DFT results

Formula & Symmetry & System & Functional & Typical Pd–Pd nearest-neighbor distance [Å] & Typical nearest-neighbor distance from Pd to Ta [Å] & Typical Ta–Ta nearest-neighbor distance [Å] \\
\hline
Ta & Im-3m & randomly placed Pd atoms on Ta sites, 12.0 per 100 lattice sites & GGA-PBEsol & 3.12 & 2.76 & 2.78 \\